[r2SCAN+rVV10] tetragonal Hg5Ga2Te8 [I-4m2]: bulk modulus B0 = 37 GPa
[r2SCAN+rVV10] tetragonal ordered Mg0.5Zn0.5S [P-4m2]: bulk modulus B0 = 70 GPa
[r²SCAN] rhombohedral Hf6O [R-3]: bulk modulus B0 = 135 GPa
[r²SCAN] tetragonal Sc3Mg2Zr [P4/mmm]: bulk modulus B0 = 57 GPa
[r2SCAN+rVV10] orthorhombic Sc4GeTe3 [Cmmm]: bulk modulus B0 = 71 GPa
[r²SCAN] hexagonal Y6MnBi2 [P-62m]: bulk modulus B0 = 55 GPa
[r²SCAN] tetragonal Zr2SiAs3 [P-4m2]: bulk modulus B0 = 120 GPa
[r²SCAN] monoclinic Pr8Ru3Ir2 [C2/m]: bulk modulus B0 = 60 GPa
[r²SCAN] hexagonal NbMnSi [P-62m]: bulk modulus B0 = 158 GPa
[r²SCAN] Rb3Au3Sb2 [R-3m]: bulk modulus B0 = 19 GPa
[r2SCAN+rVV10] orthorhombic GdTiO3: bulk modulus B0 = 199 GPa
[r²SCAN] schiavinatoite (NbBO4): bulk modulus B0 = 279 GPa